formula; symmetry; system; functional; remark; result
Sr2FeZnO6; Fm-3m; at 9 GPa; WC; -; net magnetic moment 0.4 μB per atom
CoNi3SiGe; P3m1; under an applied pressure of 6 GPa; DFT (PBEsol); -; density of states within about 0.2 eV of the Fermi level 0.556 states/eV per atom
Cd2HfZrN4; Imma; Imma ordering, 62% unlike pairs; TASK; -; density of states within about 0.4 eV of the Fermi level 0.061 states/eV per atom
CdAl4SbAs3Se; Pm; +1.5% biaxial strain in the (100) plane; DFT (r2SCAN); -; mean electron effective mass 0.12 electron masses
InSb5Te9; P3m1; -; rVV10; -; volume 34 Å³ per atom
GaBP2; Aem2; -; vdW-DF-cx; doubtful: the gap is so narrow that the bands may be crossed or inverted; calculated band gap 0.1 eV
Li4RhO4; I4/m; -; BEEF-vdW; -; largest spin moment on one atom 1.716 μB
Ba6Sr5CaMg4; C2/m; +2% biaxial strain in the (010) plane, other dimensions held; DFT (PBEsol); doubtful; energy relative to the unstrained cell 3.239 meV/atom
Fe3CoPt4; C2/m; -; DFT (PBEsol); -; "density 15.71 g/cm³; mean distance to the nearest neighbour 2.640 Å; lattice constant a 8.329 Å; lattice constant b 3.788 Å; lattice constant c 7.575 Å; β of the conventional cell 117.1 °"
MnAlSbS; R3m; -; DFT (PBEsol); not the ground state; net magnetic moment 1.2 μB per atom
HfPt2Se6; C2/m; -; HSEsol; -; calculated band gap 1.0 eV
Pb2AlTaO6; P4/mmm; P4/mmm ordering, 33% unlike pairs; hybrid DFT (HSE06); -; volume 12 Å³ per atom